crystal  space group  case  theory  theoretical band gap [eV]
TiRuNi3Al3  Amm2  -1.6% uniaxial strain along [100]  r²SCAN  0.00
Zr3W3Ir2  Pmm2  on the lattice of Zr3Nb3Ir2  HSE06  0.00
sulfur dioxide  Aea2  +2% uniaxial deformation along [010]  GLLB-SC  4.84
MnPt4Zn3  Pmmm  -  HSE06  0.00